{"compound": "Mg1 Pb1 Sn2 Te4", "space_group": "P2/m, monoclinic", "method": "r²SCAN0", "cell volume per atom [Å3/atom]": 31.2}
{"compound": "Cd1 Se3 Te1 Zn3", "space_group": "Cm, monoclinic", "method": "r2SCAN", "remark": "without LO-TO splitting", "maximum zone-center phonon frequency (no LO-TO splitting) [cm-1]": 200}
{"compound": "Sr2YLuAg2Se6", "space_group": "Cm", "method": "HISS+SOC", "calculated direct gap Eg,dir [eV]": 1.873}
{"compound": "As1 Ca4 Ge1", "space_group": "P4/mmm, tetragonal", "method": "r2SCAN", "ρ(300 K) [μΩ cm]": 61.9}
{"compound": "Cs2 I2 K1 Na1 O1", "space_group": "Immm, orthorhombic", "method": "HSE06", "calculated direct gap Eg,dir [eV]": 2.768}
{"compound": "Br3 Cl1 O1 Rb1 V1", "space_group": "P1, triclinic", "method": "PBEsol", "average distance from Cl to the nearest atom [Å]": 2.247}
{"compound": "Ag5Pt", "space_group": "Pmmm", "method": "PBEsol", "cell volume per atom [Å3/atom]": 16.3}
{"compound": "La5 Nb2 O12", "space_group": "C2/m, monoclinic", "method": "BEEF-vdW", "formation energy [eV/atom]": -3.35}
{"compound": "Ba2 O6 Ru1 Tl1", "space_group": "Fm-3m, cubic", "system": "on the lattice of Ba2RuAlO6", "method": "r2SCAN", "highest spin moment of any atom [μ_B]": 1.675}
{"compound": "Cs1 F6 Hg1 In1", "space_group": "P312, trigonal", "method": "HSE12", "calculated E_gap [eV]": 5.59}
{"compound": "F8 Mg1 Y2", "space_group": "C2/m, monoclinic", "method": "HSE06", "calculated direct gap Eg,dir [eV]": 9.590}
{"compound": "InMnGaF6", "space_group": "P312", "system": "-1.5% biaxial strain in the (0001) plane", "method": "PET-OMat-S (machine-learned potential)", "frequency of the lowest Γ-point optical mode (negative values denote imaginary frequencies) [cm-1]": 52.75}
{"compound": "WTiS3Te", "space_group": "P3m1", "method": "r²SCAN+D3(BJ)", "frequency of the lowest Γ-point optical mode (negative values denote imaginary frequencies) [cm-1]": 31.16}
{"compound": "Al1 B1 Cu2 Se4", "space_group": "I-4, tetragonal", "method": "r2SCAN", "cell volume per atom [Å3/atom]": 19.2}
{"compound": "Cu1 Ta5", "space_group": "Cmmm, orthorhombic", "method": "PBEsol", "electronic DOS in a window of about ±0.2 eV centered on the Fermi energy [states/eV per atom]": 1.050, "Voigt–Reuss–Hill shear modulus [GPa]": 60.22, "Hill-averaged Young's modulus [GPa]": 164.3, "isotropically averaged Drude plasma energy [eV]": 5.238, "directionally averaged resistivity–mean free path product [10⁻¹⁶ Ω m²]": 7.878, "Poisson's ratio (Voigt–Reuss–Hill average)": 0.364}
{"compound": "Ag1 As1 Na2 S4", "space_group": "I-4, tetragonal", "method": "r2SCAN", "unit-cell edge length a [Å]": 7.090, "lattice parameter c [Å]": 7.376, "D_calc [g cm⁻³]": 3.197, "average nearest-neighbor distance [Å]": 2.411}
{"compound": "L12 Mn3Ge", "space_group": "Pm-3m", "method": "PBEsol+DMFT", "highest long-lived on-site d-electron moment in the paramagnetic (PM) phase [μ_B]": 2.841, "maximum short-time (τ = 0) d-shell moment [μ_B]": 3.201}
{"compound": "Nb3 Pt2 Ta3", "space_group": "Pmm2, orthorhombic", "method": "SOGGA", "cell volume per atom [Å3/atom]": 16.8}
{"compound": "Cs1 Hg1 I6 In1", "space_group": "P312, trigonal", "method": "r2SCAN", "remark": "doubtful", "orientationally averaged effective hole mass (harmonic average) [m_e]": 3.467}
{"compound": "C2 Ge1 Mo4 Zn1", "space_group": "P-6m2, hexagonal", "method": "LDA", "formation energy [eV/atom]": -0.13}
{"compound": "ZrSi2", "space_group": "P6422", "method": "PBEsol", "ρ(300 K) [μΩ cm]": 26.2, "observed": "ZrSi2 (Cmcm): resistivity = 35 μΩ cm"}
{"compound": "Br6 Cs2 In1 Sc1", "space_group": "R-3, rhombohedral", "method": "r2SCAN", "calculated direct gap Eg,dir [eV]": 2.548}
{"compound": "Mo1 Pt4 W1", "space_group": "P4/mmm, tetragonal", "system": "+1.6% uniaxial strain along [001]", "method": "PBEsol", "frequency of the lowest Γ-point optical mode (negative values denote imaginary frequencies) [cm-1]": 43.69}
{"compound": "chalcopyrite CuGaTe2", "space_group": "I-42d", "system": "+1.5% uniaxial strain along [001]", "method": "PBEsol", "remark": "without LO-TO splitting", "maximum zone-center phonon frequency (no LO-TO splitting) [cm-1]": 205}